r2SCAN run on TlLaO (thallium lanthanum oxide) [P4/nmm] finished: reflectance (450 nm) = 57 %, reflectance (550 nm) = 61 %, reflectance (633 nm) = 57 %, reflectance (650 nm) = 56 %
r2SCAN run on Zr4Rh12P (zirconium rhodium phosphide) [Im-3m] finished: reflectance (450 nm) = 57 %, reflectance (550 nm) = 57 %, reflectance (633 nm) = 54 %, reflectance (650 nm) = 53 %
r2SCAN run on intermetallic Zr6MnRu5 [Immm] finished: reflectance (450 nm) = 51 %, reflectance (550 nm) = 54 %, reflectance (633 nm) = 55 %, reflectance (650 nm) = 55 %
r2SCAN run on intermetallic Nb2MnRh3 [Cmmm] finished: reflectance (450 nm) = 60 %, reflectance (550 nm) = 60 %, reflectance (633 nm) = 60 %, reflectance (650 nm) = 60 %
r2SCAN run on intermetallic NbW2Mo [Immm] finished: reflectance (450 nm) = 55 %, reflectance (550 nm) = 56 %, reflectance (633 nm) = 59 %, reflectance (650 nm) = 59 %
r2SCAN run on intermetallic Sc4Pd3Al [P4/mmm] finished: reflectance (450 nm) = 34 %, reflectance (550 nm) = 46 %, reflectance (633 nm) = 54 %, reflectance (650 nm) = 55 %
r2SCAN run on Ca3ScHf2P6 (calcium scandium hafnium phosphide) [C2/m] finished: reflectance (450 nm) = 33 %, reflectance (550 nm) = 40 %, reflectance (633 nm) = 39 %, reflectance (650 nm) = 39 %
r2SCAN run on intermetallic Ir3ZnIn2 [P4/mmm] finished: reflectance (450 nm) = 47 %, reflectance (550 nm) = 50 %, reflectance (633 nm) = 53 %, reflectance (650 nm) = 53 %
r2SCAN run on Mg3Cu7Si4 (magnesium copper silicide) [C2/m] finished: reflectance (450 nm) = 52 %, reflectance (550 nm) = 60 %, reflectance (633 nm) = 62 %, reflectance (650 nm) = 62 %
r2SCAN run on intermetallic FeZnAl2 [P4/mmm] finished: reflectance (450 nm) = 57 %, reflectance (550 nm) = 55 %, reflectance (633 nm) = 58 %, reflectance (650 nm) = 58 %
r2SCAN run on Zr3RhIrAuZn3 [P-6] finished: reflectance (450 nm) = 53 %, reflectance (550 nm) = 57 %, reflectance (633 nm) = 55 %, reflectance (650 nm) = 54 %
r2SCAN run on Y3MgIr2PdZn2 [Amm2] finished: reflectance (450 nm) = 52 %, reflectance (550 nm) = 54 %, reflectance (633 nm) = 60 %, reflectance (650 nm) = 62 %
r2SCAN run on intermetallic YAu8In2 [C2/m] finished: reflectance (450 nm) = 59 %, reflectance (550 nm) = 65 %, reflectance (633 nm) = 65 %, reflectance (650 nm) = 64 %
r2SCAN run on intermetallic MnNi2Cu [I-4m2] finished: reflectance (450 nm) = 61 %, reflectance (550 nm) = 62 %, reflectance (633 nm) = 65 %, reflectance (650 nm) = 65 %
r2SCAN run on Sc6Ni5Ge (scandium nickel germanide) [Cmmm] finished: reflectance (450 nm) = 41 %, reflectance (550 nm) = 35 %, reflectance (633 nm) = 35 %, reflectance (650 nm) = 34 %
r2SCAN run on ScGaSi [Cmcm] finished: reflectance (450 nm) = 54 %, reflectance (550 nm) = 58 %, reflectance (633 nm) = 55 %, reflectance (650 nm) = 55 %